Compound, Symmetry, Case, Functional, Strain energy per atom [meV per atom], "Uniaxial stress (+ tensile, − compressive) [GPa]"
ordered Sn0.5Ge0.5O2, "Cmmm, no. 65", "uniaxial strain ∥ [010]: +1.5%, transverse dimensions constant", PET-MAD-S 1.6 (machine-learned potential), 3.308, 6.476